Simulation summary

Within r²SCAN+rVV10, a cluster of 2 Al atoms on α-cristobalite SiO2(101) terminated by 2.4 OSi(CH3)3 and 2.4 OH groups per square nanometer (lowest form found, unreacted with the surface) (remark: this method missed its lab check; may include a change of the surface itself; an atom lies within the surface) is found to have an energy per atom relative to the bulk metal of 2.59 eV and a binding energy per atom against free atoms (positive if bound) of 1.14 eV.